First-principles data

monoclinic DyLi3Se6Sm2 [C2/m]; r²SCAN; V/N 24 A^3/atom